First-principles data

formula & space group & case & functional & result \\
\hline
Na$_4$CdP$_2$ & I2$_1$2$_1$2$_1$, #24 & - & HSE06 & calculated band gap 1.11 eV \\
BiAsO3 & P21/c & scheme: MBD-FI, parts: layers & HSE06+TS (on r2SCAN+D4's structures) & interlayer binding energy at the HSE06+TS level 27.3 meV/Å² \\
Mn5TiO12 & Cmmm & - & HSE06 & volume per atom 9.3 Å³/atom \\
NaLa$_3$Al$_6$Th$_4$Si$_6$O$_{10}$ & R3m, #160 & - & r2SCAN & net magnetization 0.00 μ_B/atom \\
CsHf$_2$Zr$_4$Si$_3$Te$_6$ & C2/m, #12 & - & r2SCAN & volume per atom 31.9 Å³/atom \\
TlCu$_2$SbSe$_4$ & P3$_1$21, #152 & - & r2SCAN+rVV10 & volume per atom 25.5 Å³/atom \\
K$_5$SnP$_3$ & P2$_1$/c, #14 & - & HSE06 & calculated smallest direct band-gap energy E$_g$,dir 1.77 eV; calculated SOC-corrected band gap 1.77 eV \\
Os2TiSi & Fm-3m & - & r2SCAN, with independent particles & thin-film extinction coefficient (k) at λ = 365 nm 3.59; thin-film refractive index (n) at λ = 365 nm 5.14 \\